A (001)-oriented slab of LaAuIn (about 12 Å thick (on the ordered crystal's own axes)) was studied in PBEsol+D4, where its WF equals 3.09 eV. Within r2SCAN, the (001) surface of TiAl8 (I4/mmm) (7.8 Å film) is found to have a WF of 4.30 eV. the Ti5In6(001) surface (Immm) (6.6 Å film) was studied in PBEsol, where its WF equals 4.07 eV. Within r2SCAN, a (100)-oriented slab of Zr2PtSi2Ge (about 8 Å thick (on the ordered crystal's own axes), with Ta for the outermost Ge) is found to have a WF of 4.14 eV.